With HSE, we obtain for tetragonal HfFeGa5 (P4/mmm) a density of states within about 0.2 eV of the Fermi level of 0.270 states/eV per atom, a shear modulus (Hill average) of 67.40 GPa, a Young's modulus (Hill average) of 170.9 GPa, an elastic constant C11 of 234.8 GPa, an elastic constant C12 of 44.51 GPa and an elastic constant C13 of 84.80 GPa.
With r2SCAN+SOC, we obtain for trigonal HfNbGaC (P-3m1) a density of states within about 0.2 eV of the Fermi level of 0.288 states/eV per atom.
With HSE, we obtain for cubic La7In (Fm-3m) (+4.5% uniaxial strain along [110], other dimensions held) a density of states within about 0.2 eV of the Fermi level of 1.204 states/eV per atom, an energy relative to the unstrained cell of 10.10 meV/atom and a uniaxial stress, positive in tension of 1.937 GPa.
Calculations on orthorhombic Ir2In2B (Immm) with WC yield a density of states within about 0.2 eV of the Fermi level of 0.319 states/eV per atom.